Simulation summary

We ran PBEsol on PtSiP2 (P-4m2, tetragonal) and found that its calculated band gap is 0.00 eV. When Fr2Rb2CuAg3Te4 (Cm) is calculated with HSEsol, the calculated band gap is 1.18 eV.